Simulation summary

| Crystal | Space group | Theory | Remark | Mixing enthalpy with respect to P21/c RhP₂ and P21/c IrP₂ [meV atom⁻¹] |
|---|---|---|---|---|
| RhIrP₄ | No. 7 | WC | doubtful: it includes the strain energy of another functional's geometry | -0.907 |